According to PBEsol, a neutral Ge-on-In antisite in a sheet of GeIn2Te4 (28-atom cell) (remark: doubtful) has a WF of 5.20 eV.
At the HSE06@PBE level, the (110) surface of cubic gallium nitride (9.7 Å thin film) shows a calculated lowest direct band-gap energy E$_{dir}$ of 2.633 eV. As measured, bulk GaN (zincblende, F-43m) has a band gap of 3.3 eV (0 K).
According to HSE03, a sheet of gallium germanium telluride has an EA of 3.72 eV.
According to LDA, a sheet of GeBiSbTe4 (space group R3m) (2 layers) (remark: doubtful) has an EA of 4.40 eV.
At the HSE06@PBE level, the (11-20) surface of InBPSb (space group P3m1) (5.9 Å film) shows a calculated E$_{gap}$ of 0.76 eV.
According to EAM (force field), Fe3Co2Pd (space group Cmmm) (remark: doubtful: it relaxed to a cell whose proportions differ from the given one's by over 8%) has a volume per atom of 11.9 A^3/atom.
At the BLYP level, the (010) surface of Ni$_2$GeSi (space group Pmc2$_1$, #26) (11.2 Å thin film) shows a WF of 3.84 eV.
According to PBEsol, a neutral O vacancy (site 2 of 4) in HfZr2TiO8 (space group Cmm2) (24-atom cell, from the pure elements) has a formation energy E$_f$ of 6.48 eV.
At the PBE level, HfPb$_2$Si$_3$N$_8$ (space group Pm, #6) shows a density of 6.764 g/cm^3, an avg. NN distance r$_{NN}$ of 1.854 angstrom, a lattice parameter along the a axis of 8.088 angstrom, a b lattice parameter of 3.197 angstrom, a c of 8.493 angstrom and a lattice parameter β (conventional cell) of 118.1 °.
At the MACE-MPA-0 (machine-learned potential) level, the (11$\bar{2}$0) surface of hexagonal lanthanum oxide (space group P$\bar{3}$m1, #164) (9.8 Å thin film) shows a surface formation energy of 1.01 J m⁻².
According to PBEsol, the (10$\bar{1}$0) surface of Mg$_2$ZnO$_3$ (space group P$\bar{3}$m1, #164) (10.4 Å thin film) has a surface formation energy of 2.69 J m⁻².
At the PBE level, a neutral Si-on-Pd antisite in MnP-type PdSi (space group Pnma) (32-atom cell) shows a density of states within about 0.4 eV of the Fermi energy of 0.323 states/eV per atom.